First-principles data

PbCaBa (101) (space group P4/nmm, tetragonal), 8.9 Å slab by r2SCAN meta-GGA -> VBM depth below vacuum 3.7 eV
AlGaBAs₃ (100) (space group Imm2, orthorhombic), 7.5 Å slab by HSE06 hybrid DFT -> VBM depth below vacuum 5.1 eV
Ga4BP4Sb, (11-20) film, about 8 Å thick (on the ordered crystal's own axes), with N for the outermost P by HSE06 hybrid DFT -> VBM depth below vacuum 4.8 eV
ordered InP₀.₈Sb₀.₂, film, in (010) orientation,, ≈11-Å-thick layer, film plane {110} in the underlying cubic frame by r2SCAN meta-GGA -> VBM depth below vacuum 4.8 eV
PtLaSbO₆ (112̄0) (space group P312, trigonal), 7.9 Å slab by r2SCAN meta-GGA -> VBM depth below vacuum 6.2 eV
ZnAg₂GeS₄ (010) (space group Pmn2₁, orthorhombic), 13.9 Å slab by HSE06 hybrid DFT -> VBM depth below vacuum 5.9 eV
TlCdSb, (010) film, about 10 Å thick, with Na for the outermost Tl by HSE06 hybrid DFT -> VBM depth below vacuum 4.3 eV
K₆O₂Se (112̄0) (space group P3̄1m, trigonal), 6.9 Å slab by DFT (PBEsol) -> VBM depth below vacuum 2.1 eV
Ag₂GeSSe₂ (010) (space group Cmc2₁, orthorhombic), 7.1 Å slab by r2SCAN meta-GGA -> VBM depth below vacuum 5.7 eV
BiSb₃Te₆, film, in (010) orientation,, around 8 Å in thickness, indices relative to the ordered structure's axes by r2SCAN meta-GGA -> VBM depth below vacuum 5.0 eV
Ra₂TeH₂, film, in (101) orientation,, around 8 Å in thickness, indices relative to the ordered structure's axes by HSE06 hybrid DFT -> VBM depth below vacuum 3.0 eV
MgBaO₂ (010) (space group Pnma, orthorhombic), 8.7 Å slab by DFT (PBEsol) -> VBM depth below vacuum 3.7 eV
CdInSbSe (space group R3m), (11-20) surface, 6.7 Å film by DFT (PBEsol) -> VBM depth below vacuum 5.0 eV
FrRb4H5 (space group Immm), (100) surface, 4.2 Å film by MVS -> VBM depth below vacuum 3.5 eV
PtSnVS₆ (space group Cm, monoclinic), ultrathin sheet, 1L by HSE06+D3(BJ) (remark: doubtful) -> VBM depth below vacuum 6.5 eV
ReMoTaSe₆, ultrathin sheet by r2SCAN+D3(BJ) -> VBM depth below vacuum 5.3 eV
ordered GaP₀.₅Sb₀.₅ (110) (space group I4̄2d, tetragonal), 4.1 Å slab by DFT (PBEsol) -> VBM depth below vacuum 5.2 eV
ordered In₀.₅Ga₀.₅P₀.₅Sb₀.₅ (112̄0) (space group P3m1, trigonal), 4.2 Å slab by r2SCAN meta-GGA -> VBM depth below vacuum 5.5 eV
CdNaRbO₂, film, in (001) orientation,, about 7 Å thick, orientation given in the ordered crystal's axes, with potassium in place of the outermost rubidium by HLE17 -> VBM depth below vacuum 4.8 eV
K2Sn3Te5 (space group C2/m), (100) surface, 13.6 Å film by HSE06 hybrid DFT -> VBM depth below vacuum 4.0 eV
FrK2H3 (space group P-3m1), (11-20) surface, 6.2 Å film by r2SCAN meta-GGA -> VBM depth below vacuum 3.3 eV
GaAgMg₂Se₄ (100) (space group I4̄2m, tetragonal), 14.9 Å slab by DFT (PBEsol) -> VBM depth below vacuum 5.9 eV
iron trialuminide (001) (space group P4₂/mnm, tetragonal), 12.6 Å slab by r2SCAN meta-GGA -> VBM depth below vacuum 4.0 eV
HoAsO4 (space group I41/amd), (110) surface, 5.0 Å film by HSE06 hybrid DFT -> VBM depth below vacuum 8.8 eV